First-principles data

| crystal | symmetry | theory | ΔHf [eV/atom] | lab value |
|---|---|---|---|---|
| cesium calcium titanium fluoride CsCaTiF6 | C2/m | r²SCAN+U | -3.7 | - |
| ReTc intermetallic | P-6m2 | DFT-r2SCAN | 0.0 | - |
| lanthanum copper nitride La2CuN | Cmcm | DFT-r2SCAN | -0.8 | - |
| Sc5Cu4Au intermetallic | P4/mmm | DFT-r2SCAN | -0.4 | - |
| potassium nickel plutonium sulfide K2Ni2PuS4 | C2/m | DFT-r2SCAN | -1.3 | - |
| SrCaMgSi2O7 | P21 | DFT-r2SCAN | -3.2 | - |
| tantalum rhodium germanide TaRhGe | Pnma | DFT-r2SCAN | -0.6 | - |
| lanthanum tin bismuth oxide La4SnBiO | Cmcm | r²SCAN+rVV10 | -1.6 | - |
| platinum gallium arsenide Pt8Ga2As | P4/mmm | DFT-r2SCAN | -0.4 | - |
| MnScIrO6 | P-31c | r²SCAN+U | -1.9 | - |
| HfTiMoAu | P4mm | DFT-r2SCAN | -0.4 | - |
| zirconium zinc carbide Zr6ZnC4 | Cmcm | DFT-r2SCAN | -0.8 | - |
| C4H6FN3Zn | I-42d | r²SCAN+rVV10 | -0.4 | - |
| ditungsten trinitride (W2N3) | P31 | DFT-r2SCAN | -0.6 | - |
| Sr2La2CuTi3O12 | P4/mmm | r²SCAN+U | -3.3 | - |
| Na3Co2MnO6 | C2/m | r²SCAN+U | -1.7 | - |
| lanthanum zinc germanide La2Zn7Ge | P-4m2 | DFT-r2SCAN | -0.4 | - |
| C20H22Ag2F12O4S4 | P-1 | r²SCAN+rVV10 | -0.6 | - |
| titanium (Ti) | Ibam | DFT-r2SCAN | 0.0 | - |
| rubidium sodium manganese hydride RbNa2MnH6 | P21/c | DFT-r2SCAN | -0.2 | - |
| BaGeSi | Pmmm | DFT-r2SCAN | -0.5 | - |
| La7CoAu2 intermetallic | C2/c | DFT-r2SCAN | -0.3 | - |
| C12H14CoN4O5Se2 | P-1 | r²SCAN+rVV10 | -0.2 | - |
| CeRhSn2 intermetallic | Cmcm | DFT-r2SCAN | -0.8 | - |
| germanium monosulfide (GeS) | P3m1 | r²SCAN+rVV10 | -0.2 | GeS (Pnma): formation enthalpy = -69 kJ/mol (298 K) |
| Gd3NiPdAgIn3 | P-6 | DFT-r2SCAN | -0.6 | - |
| CaMnIn5 intermetallic | P4/mmm | DFT-r2SCAN | -0.3 | - |
| La2Pd4CuAl3 | P-4m2 | DFT-r2SCAN | -0.8 | - |
| RbPbHgBr5 | C2/c | r²SCAN+rVV10 | -1.1 | - |
| C2H5N5 | P31 | r²SCAN+rVV10 | 0.0 | - |
| ordered Sc2ZnIn0.5Ga0.5 | R-3m | DFT-r2SCAN | -0.5 | - |
| PdTiTeO6 | P-31c | DFT-r2SCAN | -1.6 | - |